Computed values

transition-state theory on r2SCAN+rVV10 gives the reaction O-[C3H9Si]* + Ru(EtCp)(dmpd) → O-Ru(EtCp)* + [C3H9Si]dmpd (Ru(EtCp)(dmpd) = (2,4-dimethylpentadienyl)(ethylcyclopentadienyl)ruthenium) at a full inhibitor layer of (dimethylamino)trimethylsilane (bound by SiMe3(NMe2) + H* → SiC3H9* + C2H7N; 2.8 per nm²), less one molecule per cell, on non-crystalline SiO₂ with 4.1 surface OH groups per square nanometer (1.45 nm² supercell, gas pressure 10 Pa) (remark: not checked against measurements; a higher saddle may lie on the way; from a constrained structure, not a true saddle; one patch of a glass that a learned potential made; the separated products may be too high; the slab has a lower form; with estimated vibrations) a log10 of the net rate per site in s⁻¹ at 150 °C, for this reaction in the absence of competing ones of -32.4, a log10 of the net rate per site in s⁻¹ at 250 °C, for this reaction in the absence of competing ones of -25.7 and a log10 of the net rate per site in s⁻¹ at 350 °C, for this reaction in the absence of competing ones of -21.2.

transition-state theory on r2SCAN+rVV10 predicts that the reaction [CHO2]* + MoO2Cl2 → Cl* + [CHO2]MoO2Cl at a full inhibitor layer of HCOOH (bound by HCOOH + NH2* → CHO2* + NH3; 4.3 per nm²) on a-Si₃N₄ with an areal density of 4.3 per nm² for NH₂ and 4.3 per nm² for NH (1.16 nm² supercell, gas pressure 10 Pa) (remark: not checked against measurements; from a constrained structure, not a true saddle; its edge-sharing tetrahedra may be unusually reactive; one patch of a glass that a learned potential made; the slab has a lower form; with estimated vibrations) has a log10 of the net rate per site in s⁻¹ at 250 °C, for this reaction in the absence of competing ones of 0.5, a log10 of the net rate per site in s⁻¹ at 400 °C, for this reaction in the absence of competing ones of 1.3 and a log10 of the net rate per site in s⁻¹ at 550 °C, for this reaction in the absence of competing ones of 1.6.

transition-state theory on r2SCAN+rVV10 predicts that the reaction O-H* + InCp → O-In* + CpH (InCp = (cyclopentadienyl)indium) on non-crystalline Al₂O₃ with 7.2 surface OH groups per square nanometer (1.11 nm² supercell, gas pressure 10 Pa) (remark: this method missed its lab check on sticking probabilities; one patch of a glass that a learned potential made; the adsorbed molecule has a nearly broken bond; the slab has a lower form) has a log10 of the net rate per site in s⁻¹ at 150 °C, for this reaction in the absence of competing ones of 2.6, a log10 of the net rate per site in s⁻¹ at 250 °C, for this reaction in the absence of competing ones of 2.2, a log10 of the net rate per site in s⁻¹ at 350 °C, for this reaction in the absence of competing ones of 1.9 and a log10 of the net rate per site in s⁻¹ at 450 °C, for this reaction in the absence of competing ones of 1.7.

transition-state theory on HSE06-D3(BJ)//r2SCAN+rVV10 predicts that the reaction O-[C3H9Si]* + HfCp2Me2 → O-Hf(C5H5)2Me* + [C3H9Si]Me (HfCp2Me2 = bis(cyclopentadienyl)dimethylhafnium) at a full inhibitor layer of (dimethylamino)trimethylsilane (bound by SiMe3(NMe2) + H* → SiC3H9* + C2H7N; 2.5 per nm²), less one molecule per cell, on non-crystalline HfO₂ with 6.7 surface OH groups per square nanometer (1.19 nm² supercell, gas pressure 10 Pa) (remark: not checked against measurements; a higher saddle may lie on the way; an unconfirmed saddle; one patch of a glass that a learned potential made; with estimated vibrations) has a log10 of the net rate per site in s⁻¹ at 150 °C, for this reaction in the absence of competing ones of -30.0, a log10 of the net rate per site in s⁻¹ at 250 °C, for this reaction in the absence of competing ones of -24.4 and a log10 of the net rate per site in s⁻¹ at 350 °C, for this reaction in the absence of competing ones of -20.9.

transition-state theory on optB88-vdW//r2SCAN+rVV10 gives the reaction Hhfac → C5HF6O2* + H* (by C-H scission; Hhfac = hexafluoroacetylacetone (enol)) on Ru(0001) (clean surface) (1.01 nm² supercell, gas pressure 10 Pa) (remark: r2SCAN+rVV10 missed its lab check on sticking probabilities; assumes that the H is carried off) a log10 of the net rate per site in s⁻¹ at 150 °C, for this reaction in the absence of competing ones of 4.2, a log10 of the net rate per site in s⁻¹ at 250 °C, for this reaction in the absence of competing ones of 4.2, a log10 of the net rate per site in s⁻¹ at 350 °C, for this reaction in the absence of competing ones of 4.2 and a log10 of the net rate per site in s⁻¹ at 450 °C, for this reaction in the absence of competing ones of 4.1.